DFT results

Compound & Symmetry & Method & Result \\
\hline
Ge1 Sn1 & F$\bar{4}$3m & PBEsol & mean density of states in a window of roughly ±0.2 eV centred on E$_{F}$ 0.046 states/eV per atom; relative energy vs. the Amm2 polymorph -81.72 meV atom⁻¹ \\
TiNiGe & P-62m & r2SCAN & mean density of states in a window of roughly ±0.2 eV centred on E$_{F}$ 0.602 states/eV per atom \\